Calculated properties

When brittle cleavage along a (111) sheet of Si solutes occupying Cu lattice sites in copper (Fm-3m) (Si areal density 4.52 nm⁻², i.e. 1 per 4 in-plane primitive cells, uncharged cell, interlayer spacing 2.06 Å at the cut) is calculated with r2SCAN (remark: this method missed its lab check), the change in relaxed ideal work of fracture per Si atom (energy at the new surface minus that in the bulk, negative if embrittling) is -0.48 eV and the relative change in relaxed W<sub>sep</sub> vs. the pure crystal is -11.1 %.

We ran PBEsol on rescaled r2SCAN geometries on cleavage through a sheet of Si on Al sites in the (111) plane of Al (Fm-3m) (3.63 Si per nm² or 1 per 4 primitive cells of the plane, neutral cell, cut between atomic planes 2.30 Å apart) (remark: the same calculation in r2SCAN missed its lab check) and found that its change in relaxed ideal work of fracture per Si atom (energy at the new surface minus that in the bulk, negative if embrittling) is -0.08 eV and its relative change in relaxed W<sub>sep</sub> vs. the pure crystal is -2.3 %.